DFT (r2SCAN) gives the F_O-H_i complex in bromellite (BeO) (q = -2, point group Cs) a mean bond length d_H–Be from the defect H to its 2 nearest Be atoms (104-atom host supercell, 1×1×1 k-mesh) of 1.406 Å, a length of the shortest F–Be bond at the defect center in a supercell of 104 lattice sites with single-k-point sampling of 1.461 Å and a net μ_spin of 0 μB.